Simulation summary

## TiZrCN in P4mm, C-site H (next to 5 Ti and 1 Zr), sublattice concentration 1/8
r²SCAN results
lattice constant a: 3.191 Å
lattice constant c: 8.907 Å
mean distance from the doped site to its 6 nearest neighbours: 2.318 Å
change in volume per atom: -0.084 %

## BaNb4O6 in Cmmm, O-site Cl (4-fold site), sublattice concentration 1/18
r2SCAN+D3(BJ) results
remark: doubtful: it includes the strain energy of another functional's geometry
substitution energy: 5.76 eV

## W5Ir4Ni in P4/mmm, (110) surface, 3.9 Å thick layer
HSE results
work function: 4.55 eV

## VCr in Cmmm, (010) surface, 10.4 Å thick layer
PET-MAD-S 1.6 (machine-learned potential) results
surface energy: 3.18 J/m²

## SrScAu2Zn2 in C2/m
SevenNet-l3i5 (machine-learned potential) results
shear modulus (Hill average): 15.23 GPa
Young's modulus (Hill average): 41.95 GPa
elastic constant C11: 101.8 GPa
elastic constant C12: 71.88 GPa
elastic constant C13: 33.30 GPa
elastic constant C33: 64.23 GPa

## BaMg2P2O8 in P-3, (10-11) surface, 4.0 Å film
HISS results
calculated band gap: 6.59 eV

## La8Sn5P in I-4, neutral Sn interstitial, relative to the pure elements, supercell of 28 atoms
HSE results
remark: doubtful: it includes the strain energy of another functional's geometry
formation energy: 1.02 eV

## CrPt5As in P4/mmm
r²SCAN results
density of states within about 0.4 eV of the Fermi level: 0.694 states/eV per atom
spin polarisation near the Fermi level: 63.00 %
largest spin moment on one atom: 3.329 μB